r2SCAN predicts that the Ag1 As1 La2(0 0 1) surface (Cmcm, orthorhombic) (8.8 Å film) has a surface formation energy of 0.59 J m⁻².